First-principles data

Task: estimate the r2SCAN result for an O atom (bonded to 1 In and 2 Ga; 3.79 Å from the defect) at interstitial H (charge +1; as a hydroxyl; nearest metals Ga at 2.3 Å, Ga at 2.5 Å, Ga at 2.6 Å, In at 2.8 Å and In at 2.9 Å) in a-In-Ga-O (cation ratio In:Ga = 1:2) (remark: such values missed their lab check; a learned potential made the glass).
Answer: ¹⁷O quadrupolar coupling constant C_Q 4.79 MHz and quadrupolar asymmetry parameter η_Q 0.35

Task: estimate the ωB97M-V/SMD//B3LYP-D4 with no outer waters result for the neutral complex [Mn(C2H4NO2)(OH)(H2O)3] in water (distorted octahedral, sextet, ligand bound by 1 amine N and 1 carboxyl O; ligand, in any protonation state: glycinate).
Answer: Wiberg bond order between manganese and the coordinated carboxyl oxygen 0.17, WBI(Mn–N_amine) 0.17, WBI of the Mn–O(hydroxide) bond 0.31, lowest Mn–OH2 Wiberg bond index 0.10 and max Wiberg BO for Mn–aqua bonds 0.12

Q: What does HSE06 give for the S–vacancy complex (SN–VN) in AlN (aluminium nitride) (charge -1, spin 1/2, about C1 symmetry, nucleus: N with 4 Al at 1.86 to 1.97 Å, 4.7 Å from the atom with the most spin)?
A: The smallest-magnitude principal value of the ¹⁴N hyperfine tensor is 20.4 MHz, the ¹⁴N A-tensor eigenvalue of intermediate magnitude is 20.5 MHz, the A(¹⁴N) principal value (largest in magnitude) is 25.6 MHz and the core-polarization correction to the ¹⁴N Fermi-contact hyperfine coupling is -1.21 MHz.

Task: estimate the r2SCAN result for RuSi (ruthenium monosilicide) [Pm-3m] (constant hydrostatic P = 4 GPa, tension ∥ [111], other σ_ij relaxed, σ and ε referenced to the state under P alone) (remark: past the first instability in r2SCAN).
Answer: ε_trans along [1-10] at ε_axial = +25% -6.3 %, ε_trans along [1-10] at ε_axial = +27.5% -6.8 %, ε_trans along [1-10] at ε_axial = +30% -7.3 % and ε_trans along [1-10] at ε_axial = +32.5% -7.8 %